DFT results

Formula & Symmetry & Case & Functional & eQV_zz/h (⁶⁷Zn) [MHz] & Local spin population from Voronoi analysis [electrons] \\
\hline
wurtzite ZnO & P63mc & As on O's site, charge 0, spin 1/2, about Cs symmetry, nucleus: Zn with 3 O at 1.95 to 1.97 Å and 1 As at 2.33 Å, 2.33 Å from the atom with the most spin & PBEsol on HSE06 geometries & 12.8 & 0.040 \\